Computed values

Task: estimate the r²SCAN result for Bi2Ti4O11 in C2/c.
Answer: ΔHf -2.8 eV/atom

Task: estimate the r²SCAN result for monoclinic LaSbO4 in P21/c.
Answer: ΔHf -2.6 eV/atom

Task: estimate the r²SCAN result for triclinic Li24RuNb7O28 in P1.
Answer: ΔHf -2.4 eV/atom

In the lab, TiB (Pnma) shows a formation enthalpy of -160 kJ/mol (298 K).
Task: estimate the r²SCAN result for rocksalt TiB in Fm-3m.
Answer: ΔHf -0.4 eV/atom

Q: What does r2SCAN+rVV10 give for C6H14O4N4S in C2/c?
A: The ΔHf is -0.4 eV/atom.

Q: What does r²SCAN give for KAg7(P2O7)4 in C2?
A: The ΔHf is -1.6 eV/atom.

Q: What does vdW-DF-cx give for hexagonal TaSe2 in P63/mmc?
A: The ΔHf is -0.8 eV/atom.

Q: What does r²SCAN give for tetragonal ScCoAsO in P4/nmm?
A: The ΔHf is -1.8 eV/atom.

Task: estimate the r²SCAN result for inverse spinel MgIn2O4 in Imma.
Answer: ΔHf -2.1 eV/atom

Task: estimate the r2SCAN+rVV10 result for Na2VF5 in P21/c.
Answer: ΔHf -3.2 eV/atom

Q: What does r²SCAN give for Ni3CoO6 in R-3?
A: The ΔHf is -1.1 eV/atom.

Task: estimate the r²SCAN result for hexagonal FeSn.
Answer: ΔHf 0.1 eV/atom

Task: estimate the r²SCAN result for trigonal InSiO3 in P-31m.
Answer: ΔHf -2.4 eV/atom

Q: What does r²SCAN give for NaLa2IrO6 in P21/c?
A: The ΔHf is -2.5 eV/atom.

Q: What does r²SCAN give for cubic Pr2Pd21P6 in Fm-3m?
A: The ΔHf is -0.7 eV/atom.

Q: What does r²SCAN give for monoclinic Cr2Si2O7 in C2/m?
A: The ΔHf is -2.7 eV/atom.

Task: estimate the r²SCAN result for TcFe3Ga2 in Cmmm.
Answer: ΔHf 0.0 eV/atom

Q: What does r²SCAN give for monoclinic Bi2O2(SO4) in C2/c?
A: The ΔHf is -1.5 eV/atom.

Task: estimate the r²SCAN result for Ba2Ca(BO3)2 in C2/m.
Answer: ΔHf -3.1 eV/atom

Task: estimate the r²SCAN result for chalcopyrite AgAlSe2.
Answer: ΔHf -0.7 eV/atom

Task: estimate the r²SCAN result for tetragonal AuInTe2 in I-42m.
Answer: ΔHf -0.3 eV/atom

Task: estimate the r²SCAN result for monoclinic Si32C32O in Cm (spin polarisation off).
Answer: ΔHf -0.3 eV/atom

Q: What does HSE give for monoclinic Ba4Mg(CN2)4F2 in P21/c?
A: The ΔHf is -1.3 eV/atom.

Task: estimate the r2SCAN+rVV10 result for tetragonal Bi3AuSe2 in I4/mmm (spin polarisation off).
Answer: ΔHf -0.2 eV/atom